Q: What does LAK on r²SCAN geometries give for a Ga atom (bonded to 4 O; 3.52 Å from the defect) at interstitial H (charge +1; as a hydroxyl; nearest metals Zn at 2.5 Å, Ga at 2.5 Å, In at 2.6 Å, In at 3.4 Å and In at 3.4 Å) in amorphous InGaZnO₄ (remark: such values missed their lab check; a learned potential made the glass)?
A: The ⁷¹Ga QCC (C_Q) is -11.4 MHz.